Computed values

r2SCAN+rVV10 run on low-cristobalite SiO2(101) carrying 4.9 single (Q³) SiOH groups per 100 Å², reaction O-SiHCl2* + H → O-SiHCl* + HCl (ligand's removal by a hydrogen atom; following O-H* + SiHCl3 → O-SiHCl2* + HCl; the grafted Si is bonded to one O of the surface), 1.63 nm² surface cell (remark: charges from the smooth valence density) finished: Bader charge of the reacting Si atom at the transition state = 2.53 e, Bader charge of the reacting Cl atom at the transition state = -0.49 e, Bader charge of the reacting H atom at the transition state = 0.13 e
r2SCAN+rVV10 run on amorphous Si3N4 with 4.3 NH2 and 4.3 NH per nm², reaction [C2H3O2]* + MoF6 → F* + [C2H3O2]MoF5 at a full inhibitor layer of acetic acid (bound by AcOH + NH2* → C2H3O2* + NH3; 4.3 per nm²), less one molecule per cell,, 1.16 nm² cell (remark: an unconfirmed saddle; one patch of a glass that a learned potential made; the slab has a lower form) finished: Bader charge of the reacting Si atom at the transition state = 3.27 e, Bader charge of the reacting O atom at the transition state = -1.21 e, Bader charge of the reacting Mo atom at the transition state = 2.98 e, Bader charge of the reacting F atom at the transition state = -0.87 e